1. CeCo3B2 (P6/mmm), +1% biaxial strain in the (0001) plane: PBEsol calculated band gap 0.00 eV [measured: unstrained CeCo3B2 (P6/mmm): band gap 0 eV (a metal, no gap)]
2. beta-molybdenum digermanide (#139): PET-OMAD-S (machine-learned potential) bulk modulus 169 GPa
3. 1T-SnSe2 (P-3m1): r2SCAN+D3(BJ) bulk modulus 32 GPa
4. Co5 Fe1 Mn6 (#71): PBEsol calculated band gap 0.00 eV
5. Fe1 Lu4 Mg3 (#123): PBEsol volume 22.8 Å³ per atom
6. Cl1 Se2 (#12): vdW-DF3-opt1 shear modulus (Hill average) 12.72 GPa, Young's modulus (Hill average) 32.77 GPa, Poisson's ratio (Hill average) 0.288
7. GaAlNP (Pmn21): rev-vdW-DF2 volume 15.4 Å³ per atom
8. Rb2 Sb2 Si1 (#72), +1% biaxial strain in the (010) plane: r2SCAN energy relative to the unstrained cell 1.114 meV/atom, mean in-plane stress, positive in tension 0.446 GPa
9. Al1 Ge1 Li1 O6 Si1 (#3), -0.5% biaxial strain in the (010) plane: r2SCAN hole mass (harmonic mean over directions) 2.455 m_e, energy relative to the unstrained cell 0.331 meV/atom, mean in-plane stress, positive in tension -0.607 GPa
10. Al1 Ga2 La1 O6 (#148): MACE-MPA-0 (machine-learned potential) volume 12.8 Å³ per atom
11. As1 In6 N5 (#157), -0.8% uniaxial strain along [11-20]: r2SCAN energy relative to the unstrained cell 0.481 meV/atom, uniaxial stress, positive in tension -1.026 GPa
12. Cu1 Gd2 Zn2 (#12): r2SCAN (remark: doubtful: it relaxed to a cell whose proportions differ from the given one's by over 8%; without LO-TO splitting) top optical phonon 201 cm⁻¹
13. Hf1 Ni1 Si4 Ta2 (#25), at 3 GPa: HSE06 density of states within about 0.2 eV of the Fermi level 0.251 states/eV per atom
14. ordered HfPtS<sub>1.5</sub>Se<sub>2.5</sub> (#6): rev-vdW-DF2 energy of formation -0.92 eV per atom
15. Na5 Np1 O6 (#12), +2.25% biaxial strain in the (100) plane, other dimensions held: SOGGA11 calculated smallest direct gap 1.390 eV
16. Co1 Ni5 Pt4 (#123): PBEsol+DMFT calculated band gap 0.00 eV